Computed values

* Mn3Si (Pmmn): r²SCAN (remark: doubtful: it includes the strain energy of another functional's geometry) formation energy 0.0 eV/atom [observed: Mn3Si (Fm-3m): formation enthalpy = -25.6 kcal/mol (298 K)]
* Pb5Sn3S8 (Pmm2): SCAN (remark: doubtful: it includes the strain energy of another functional's geometry) formation energy -0.5 eV/atom